When the band of the symmetric Si-H stretch of SiH2 bonded to Ge and Si (one mode per cell) at the reacting site before the step SiH2* → SiH* + H* (bridging neighbouring atoms of two dimers in one row (Si and Ge)) on otherwise bare Si(001)-2×1 (cell area 2.4 nm²) is calculated with r2SCAN+rVV10, the mean length of the stretching bonds is 1.491 Å and the Cartesian force constant between the bond's two atoms (along the bond) is 16.2 eV/Å².
When the band of the Si-H stretch of SiH3 bonded to O (the higher in wavenumber of 2 such; 2 modes per cell) at the reacting site before the step O-SiH3* + H2O → O-SiH2(OH)* + H2 (earlier: SiH3(NiPr2) binds at O-H and loses NiPr2 as HNiPr2) on hydroxylated (101) face of α-cristobalite SiO$_2$ with 4.9 OH nm⁻² present as single silanols (cell area 1.6 nm²) is calculated with DFT (PBEsol), the mean length of the stretching bonds is 1.493 Å.